Crystal; Symmetry; Method; Center of gravity of the occupied Cu d-projected DOS [eV]
Zr3Cu4Si4; Immm, no. 71; r²SCAN; -4.22
Pd4Pt3Cu4; R-3m; r²SCAN; -2.27